DFT results

defect chalcopyrite CdAl2Te4 (I-4, no. 82) | vdW-DF-cx | volume: 33 Å³/atom
Na2HgTe2 (P2_1/m, no. 11) | HSE06 | volume: 29 Å³/atom